r2SCAN+U predicts that Cu3Ni4ZrO12 [Im-3] has an intraband plasma frequency of 1.70 eV, an RMS Fermi velocity of 2.51 ×10⁵ m/s, a product of electrical resistivity ρ and carrier mean free path λ of 48.0 ×10⁻¹⁶ Ω m² and a transport spin polarisation of 100 %.